First-principles data

[r2SCAN+rVV10] Mg and Nb co-doped wurtzite GaN (16.7% and 8.33% of cation sites, respectively), fully relaxed, single Ga36Mg8Nb4N48 SQS (remark: not checked against measurements): static k value perpendicular to the c-axis at fixed strain = 10.43, static dielectric constant along c at fixed strain = 11.77
[harmonic transition-state theory on RPBE//rev-vdW-DF2] surface reaction H2O_ad → OH_ad + H_ad on Si-terminated MoSi2(112) (tetragonal phase) in the presence of 14.5 coadsorbed O per nm², in-plane cell area 1.24 nm² (remark: the surface itself rearranges; the layer rearranges into a lower form than its reference; the layer has a lower arrangement that the search missed; the barrier may be too high, as the path starts above the reactants' lowest state; the layer rearranges into a higher form than its reference, and a lower one may exist; may include a further rebuilding of the surface): 300 °C reverse rate constant per site at unit coverages, log10(k/s⁻¹) = -2.0
[RPBE-D3//r2SCAN+rVV10] dicobalt hexacarbonyl tert-butylacetylene adsorbed on bare amorphous InGaZnO4, molecularly adsorbed at 0.86 per nm² (remark: not checked against measurements; one small patch, and a learned potential made the glass): energy of adsorption, negative when adsorption is favorable = -1.06 eV
[scalar-relativistic MP2] an isolated pair of neutral Y and Os atoms, lowest electronic state found, classical scattering by the repulsive part of the potential, by centre-of-mass energy (remark: not checked against measurements; far from CCSD(T), as second order isn't enough): MTCS at 100 eV = 4.77 Å², MTCS at 300 eV = 3.24 Å², MTCS at 1000 eV = 1.91 Å²
[r²SCAN] H interstitial near the nitrided SiO2/4H-SiC interface on the polar faces, 1.0 Å into the 4H-SiC from interface 1, the Si face, (0001), of 4H-SiC against nitrided SiO2, bonded to 1 C + 1 Si at charge +1, bonded to 2 Si at charge -1 (remark: one site in one model; shallow levels aren't counted; its depth differs with its charge): favoured charge state with the Fermi energy at the 4H-SiC VBM = 1 e, stable defect charge in the n-type limit (EF = E_CBM) of 4H-SiC = -1 e
[RPBE] a 6-atom Ru cluster on bare RuO2(110), unreacted with the surface (remark: the same calculation in r2SCAN+rVV10 missed its lab check; the slab's magnetism may be an artefact): energy of the heaped or upright form less the flat-lying form = -1.91 eV
[HSE06 on r2SCAN+rVV10 geometries] c-HfO2 (100) slab in vacuum (Fm-3m, 5 cation layers), symmetry-restricted, without adsorbates (remark: not checked against measurements; keeps its phase only while its symmetry is held): surface energy γ (mean of both faces) = 1.76 J m⁻², ΔE vs. bulk monoclinic (P21/c) = 796.8 meV per cation, abs(E_vac(top face) − E_vac(bottom face)) = 0.00 eV
[PBE0-D3(BJ)//ωB97X-D3(BJ)] the gas-phase ion-pair formation e⁻ + RhCp(PH3) → Rh(PH3)⁺ + Cp⁻ + e⁻ (remark: not checked against measurements; a ground state's spin is unsure): minimum energy thermochemically required for the reaction at 0 K = 7.95 eV